Compound & System & Theory & Remark & Harmonic frequency ω of the band's lowest-frequency mode [1/cm] & Highest harmonic frequency in the band [1/cm] & Harmonic infrared absorption frequency for surface-normal polarisation [1/cm] & Harmonic frequency ω as probed by a surface-parallel IR field [1/cm] \\
\hline
SiO$_{2}$(101) (α-cristobalite) terminated by 2.4 OH and 2.4 trimethylsilyloxy groups per nm² & band of the antisymmetric C-H stretch of CH3 bonded to Si (10 modes per cell) at the reacting site after the step O-H* + SiMe3(NMe2) → O-SiMe3* + HNMe2, in-plane cell area of 1.6 nm² & r²SCAN+rVV10 & such values missed their lab check in r2SCAN+rVV10; one of several forms of this termination; the product may have lower forms & 3083 & 3139 & 3095 & 3111 \\